Calculated properties

When N replacing O near the interface of an amorphous Al2O3 layer on amorphous In3GaZn2O8 (0.1 Å into the amorphous In3GaZn2O8 from interface 1, at a site bonded to 1 Al + 1 Ga + 1 In) is calculated with TASK (remark: one site in one model; shallow levels aren't counted; includes a wider rearrangement of the stack; a more oxidized form may be more stable; its depth differs with its charge), the stable charge with the Fermi level at the VBM of amorphous In3GaZn2O8 is 5 e and the stable charge with the Fermi level at the CBM of amorphous In3GaZn2O8 is -1 e.